First-principles data

When Ca4AgIn3 [P4/mmm] is calculated with r²SCAN, the DOS at the Fermi level is 0.48 per eV per atom.
When TcO2 [P2_1/c, #14] is calculated with r²SCAN shifted to the HSE06 gap, the index of refraction at 589 nm for light polarized 23° from the c-axis is 3.76, the real part of the refractive index for E ∥ b at 589 nm is 3.92 and the index of refraction at 51° to the a-axis for a wavelength of 589 nm is 4.09.
When NaLu(CO3)2 [C2/c, #15] is calculated with r²SCAN + spin-orbit coupling, the valence-band spin splitting Δv is 0.00 meV, the α (VB spin splitting) is 0.00 eV Å, the conduction band spin-splitting energy is 0.00 meV and the k-linear conduction-band spin-splitting coefficient is 0.00 eV Å.
We ran r²SCAN+rVV10 on CuScTe2 [P2/m, #10] and found that its ε2 at 3 eV excluding the intraband (Drude) term is 13 and its ε2 at 5 eV excluding the intraband (Drude) term is 6.2.
We ran r²SCAN shifted to the HSE06 gap on BaIn2O4 [P2_1/m, #11] and found that its long-wavelength refractive index is 1.93, its clamped-ion dielectric permittivity ε(∞) is 3.72, its n(589 nm) is 1.97, its long-wavelength Δn is 0.026, its Δn at 589 nm is 0.029 and its reciprocal dispersive power is 31.
We ran r²SCAN on ThCoSiC [P4/nmm, #129] and found that its DOS at the Fermi level is 0.42 per eV per atom.
In experiments on Ag (Fm-3m), the plasma energy is 9.2 eV (Drude fit with constant interband permittivity). We ran r²SCAN on Ag [Im-3m] and found that its unscreened Drude ħω_p is 9.38 eV, its threshold photon energy ħω_ib for interband absorption is 3.04 eV, its plasmonic quality factor −ε1/ε2 at 633 nm is 15, its percentage of solar radiation absorbed by an opaque slab is 6 %, its T_lum (film thickness 10 nm) is 59 % and its average interband ε₂ between 800 and 2500 nm is 0.00.
We ran r²SCAN on LaMgPd4Ga2 [R-3m, #166] and found that its second-order elastic constant C11 is 169 GPa, its second-order elastic constant C12 is 101 GPa, its second-order elastic constant C13 is 75.2 GPa, its second-order elastic constant C33 is 139 GPa, its second-order elastic constant C44 is 24.7 GPa and its second-order elastic constant C14 is -9.1 GPa.
We ran r²SCAN+U+rVV10 on TlSnVCl6 [P312, #149] and found that its in-plane (ab) hole effective mass is 1.9 m0 and its effective mass of holes in the c direction is 2.7 m0.
We ran r²SCAN shifted to the HSE06 gap on BaNpTiO6 [P-31c, #163] and found that its absorption threshold for vertical transitions at α = 1 μm⁻¹ is 3.81 eV, its theoretical onset energy in excess of the band gap Eg is 0.30 eV, its absorption threshold for vertical transitions at α = 10 μm⁻¹ is 4.77 eV, its coefficient of direct absorption for 589 nm light is 0.00 per μm and its ideal solar cell efficiency for a 0.5 μm thick absorber with direct absorption only is 0.2 %.
When Fe3Ir [P4/mmm, #123] is calculated with r²SCAN, the logarithmic volume derivative of the magnetic moment is 0.42 and the bulk modulus (K) is 218 GPa.
When Sr6Ga2Bi [Immm, #71] is calculated with r²SCAN, the 6p-projected electron count per Bi site in the occupied bands is 4.8 and the bismuth 6p band centre (filled states only, Fermi level at zero) is -2.21 eV.
We ran r²SCAN on Sc5AsSe5 [C2/m, #12] and found that its modulus of elasticity in shear is 50.5 GPa, its E is 124 GPa, its transverse contraction ratio is 0.22, its crystal density is 4.78 g/cm^3, its bulk modulus (K) is 74.5 GPa and its universal anisotropic index is 0.47.
Experiment gives Nd3Ga5O12 (Ia-3d) a longitudinal speed of sound of 6.487 km/s (garnet, 293 K, Hill average of single-crystal elastic constants, ultrasonic pulse), a transverse speed of sound of 3.554 km/s (garnet, cubic, 293 K, Hill average of single-crystal constants, ultrasonic pulse) and a Debye temperature of 513.4 K (garnet). We ran r²SCAN on neodymium gallium garnet (Nd3Ga5O12) and found that its K/G is 2.03, its longitudinal sound velocity vL is 6.55 km s⁻¹, its vt is 3.57 km s⁻¹, its mean sound speed is 3.98 km s⁻¹, its ΘD is 514 K and its minimum lattice thermal conductivity κ_min is 1.4 W/(m·K).
We ran r²SCAN on ordered YMg0.8Zn0.2 [P4/mmm, #123] and found that its energy width ΔE of the hyperbolic window is 0.00 eV and its average interband ε₂ between 800 and 2500 nm is 23.
When RhIr2Al3 [P4/mmm, #123] is calculated with r²SCAN, the shortest Rh–Al distance is 2.57 Å and the shortest Ir–Al distance is 2.59 Å.